crystal  case  theory  remark  result
Sb-doped GaN (P63mc, 6.25% of N sites substituted, 2.7×10²¹ cm⁻³)  periodic array of neutral dopants, at the undoped r2SCAN lattice, no spin-orbit coupling  r2SCAN meta-GGA  not checked against measurements; the valence band edge is ill-defined  calculated mean energy of the third-lowest impurity band in the gap (above the valence band edge) 1.49 eV; calculated bottom of the third-lowest impurity band in the gap (above the valence band edge) 0.67 eV; calculated top of the third-lowest impurity band in the gap (above the valence band edge) 2.13 eV; filling of the third-lowest impurity band in the gap 100 %; share on Sb of the third-lowest impurity band in the gap 42 %; share on Sb's neighbors of the third-lowest impurity band in the gap 23 %
4H-SiC (space group P6₃mc) in which Cd replaces 6.25% of the C atoms (3.0×10²¹ cm⁻³)  periodic array of neutral dopants, site beside 4 Si (hexagonal), at the undoped r2SCAN lattice, site symmetry 3m, no spin-orbit coupling  LAK on r2SCAN geometries  not checked against measurements; the structure may be peculiar to so small a cell; another form is close in energy, and other methods may prefer it  calculated mean energy of the third-lowest impurity band in the gap (above the valence band edge) 3.13 eV; calculated bottom of the third-lowest impurity band in the gap (above the valence band edge) 2.73 eV; calculated top of the third-lowest impurity band in the gap (above the valence band edge) 3.76 eV; filling of the third-lowest impurity band in the gap 0.0 %; share on Cd of the third-lowest impurity band in the gap 28 %; share on Cd's neighbors of the third-lowest impurity band in the gap 28 %